At the hybrid DFT (HSE06) level, C₇H₇N₅O₃ [P-1] shows a calculated least direct gap of 4.07 eV and a calculated band gap with spin-orbit coupling of 4.07 eV.
According to r2SCAN+rVV10, hexagonal potassium bismuthide [P6₃cm] has a calculated least direct gap of 0.45 eV and a calculated band gap with spin-orbit coupling of 0.06 eV.
According to hybrid DFT (HSE06), Cl₆LiPu₂ [P2₁/c] has a calculated least direct gap of 0.32 eV.
At the hybrid DFT (HSE06) level, C14H8Li2O4 [P21/c] shows a calculated least direct gap of 3.70 eV and a calculated band gap with spin-orbit coupling of 3.57 eV.
At the hybrid DFT (HSE06) level, K2LiVBr6 [C2/m] shows a calculated least direct gap of 2.76 eV.
According to hybrid DFT (HSE06), LaMgO₆RuSr [Pc] has a calculated least direct gap of 2.74 eV.
According to DFT (r2SCAN), YMgScS4 [Imma] has a calculated least direct gap of 2.08 eV.
According to hybrid DFT (HSE06), triclinic MoO₃·H₂O has a calculated least direct gap of 4.75 eV and a calculated band gap with spin-orbit coupling of 4.67 eV.